Cl substituting for Ru at the coincidence interface of RuAl(110) with Si-terminated 3C-SiC(111), 1.64 nm² of interface per solute atom, surface cell ratio 13:20, relative rotation 16.1°, residual SiC strain 0.8% / -1.3%
functional: DFT (r2SCAN)
remark: not checked against measurements; an idealized interface, with no sites tried inside the SiC; the host has moments that may be an artifact
free-surface segregation energy from a substitutional site in bulk RuAl (negative if bound) (solute on the RuAl fracture surface): -4.69 eV

S substituting for Al at the coincidence interface of RuAl(110) with Ti-terminated TiN(111), one solute atom per 1.64 nm², matched at 13:21 surface cells, rotated by 11.3°, TiN strained by 1.7% and -1.2%
functional: DFT (r2SCAN)
remark: not checked against measurements; an idealized interface, with no sites tried inside the TiN; the conductor would break within itself first
free-surface segregation energy from a substitutional site in bulk RuAl (negative if bound) (solute on the RuAl fracture surface): -1.41 eV

Cl-for-Al substitution at the CSL interface of RuAl(110) and WC-type TaN(0001) (Ta-terminated), 1.51 nm² of interface per solute atom, surface cell ratio 6:10, relative rotation 24.7°, residual TaN strain 1.6% / -0.5%
functional: DFT (r2SCAN)
remark: not checked against measurements; an idealized interface, with no sites tried inside the TaN; its electronic state is unsure; the host has moments that may be an artifact; may not be fully relaxed; the conductor would break within itself first
free-surface segregation energy from a substitutional site in bulk RuAl (negative if bound) (solute on the TaN fracture surface): -4.97 eV